Calculated properties

Task: estimate the HSE06 result for PdNiInSn (P4mm, no. 99) (remark: doubtful: it includes the strain energy of another functional's geometry).
Answer: E_f -0.32 eV atom⁻¹

Task: estimate the r2SCAN+D3(BJ) result for Ba₃NaMg₄ (P4/mmm, no. 123) (remark: doubtful: it includes the strain energy of another functional's geometry).
Answer: E_f 0.03 eV atom⁻¹